Simulation summary

## hexagonal lanthanum oxide (P-3m1, No. 164), point defect V_O, charge +1, spin 1/2, on the O site with 6 La at a mean 2.73 Å, about D3d symmetry, nucleus: O with 4 La at 2.30 to 2.45 Å, 2.3 Å from the atom with the most spin, mean of 6 alike
PBEsol on HSE06 geometries results
a_iso(¹⁷O): -4.45 MHz
oxygen-17 anisotropic hyperfine constant b, defined by A∥ = a + 2b: -0.54 MHz
quadrupolar coupling constant χ of oxygen-17: -0.52 MHz
spin-up minus spin-down electron count in the atom's Voronoi cell: 0.005 electrons